Al(N(CH₃)₂)I2(ads) on Al₃Sc(111) terminated by a mixed Al/Sc layer by detailed balance with unit sticking on r2SCAN+rVV10//rev-vdW-DF2 (remark: the same calculation in rev-vdW-DF2 missed its lab check on binding energies) => common logarithm of the desorption rate coefficient k_des in s⁻¹ at 200 °C -7.0, common logarithm of the desorption rate coefficient k_des in s⁻¹ at 300 °C -2.7, common logarithm of the desorption rate coefficient k_des in s⁻¹ at 400 °C 0.3
HF adsorbed on the Ni/Si termination of NiSi(111) by detailed balance with unit sticking on rev-vdW-DF2 (remark: this method missed its lab check on binding energies) => common logarithm of the desorption rate coefficient k_des in s⁻¹ at 200 °C 11.7, common logarithm of the desorption rate coefficient k_des in s⁻¹ at 300 °C 12.0, common logarithm of the desorption rate coefficient k_des in s⁻¹ at 400 °C 12.2
CH₂CHCHO adsorbed on the Rh (111) facet by detailed balance with unit sticking on r2SCAN+rVV10//rev-vdW-DF2 (remark: the same calculation in rev-vdW-DF2 missed its lab check on binding energies; the slab's lower magnetic state isn't used) => common logarithm of the desorption rate coefficient k_des in s⁻¹ at 200 °C -7.9, common logarithm of the desorption rate coefficient k_des in s⁻¹ at 300 °C -3.3, common logarithm of the desorption rate coefficient k_des in s⁻¹ at 400 °C -0.1
SiH3OH adsorbed on Ru/Si-terminated CsCl-type RuSi(110) by detailed balance with unit sticking on RPBE//rev-vdW-DF2 (remark: the same calculation in rev-vdW-DF2 missed its lab check on binding energies) => common logarithm of the desorption rate coefficient k_des in s⁻¹ at 200 °C 6.2, common logarithm of the desorption rate coefficient k_des in s⁻¹ at 300 °C 8.1, common logarithm of the desorption rate coefficient k_des in s⁻¹ at 400 °C 9.3
Ni(EtCp)2 adsorbed on Ni(111) by detailed balance with unit sticking on optB88-vdW//rev-vdW-DF2 (remark: the same calculation in rev-vdW-DF2 missed its lab check on binding energies) => common logarithm of the desorption rate coefficient k_des in s⁻¹ at 200 °C -2.2, common logarithm of the desorption rate coefficient k_des in s⁻¹ at 300 °C 1.5, common logarithm of the desorption rate coefficient k_des in s⁻¹ at 400 °C 4.1
cyclo[CH₂CH₂CH₂CH₂CH₂CH₂CH₂CH₂]* on Ir(111) by detailed balance with unit sticking on r2SCAN+rVV10//rev-vdW-DF2 (remark: the same calculation in rev-vdW-DF2 missed its lab check on binding energies) => common logarithm of the desorption rate coefficient k_des in s⁻¹ at 200 °C 5.2, common logarithm of the desorption rate coefficient k_des in s⁻¹ at 300 °C 7.2, common logarithm of the desorption rate coefficient k_des in s⁻¹ at 400 °C 8.6
adsorbed AlI on Al-terminated Al₃Ta(110) by detailed balance with unit sticking on r2SCAN+rVV10//rev-vdW-DF2 (remark: the same calculation in rev-vdW-DF2 missed its lab check on binding energies; the surface itself rearranges; some starts fell apart, so it may be short-lived) => common logarithm of the desorption rate coefficient k_des in s⁻¹ at 200 °C -4.2, common logarithm of the desorption rate coefficient k_des in s⁻¹ at 300 °C -0.7, common logarithm of the desorption rate coefficient k_des in s⁻¹ at 400 °C 1.8
adsorbed SiBrI₃ on Si-terminated NbSi₂(101̄2) by detailed balance with unit sticking on rev-vdW-DF2 (remark: this method missed its lab check on binding energies) => common logarithm of the desorption rate coefficient k_des in s⁻¹ at 200 °C 8.3, common logarithm of the desorption rate coefficient k_des in s⁻¹ at 300 °C 9.8, common logarithm of the desorption rate coefficient k_des in s⁻¹ at 400 °C 10.8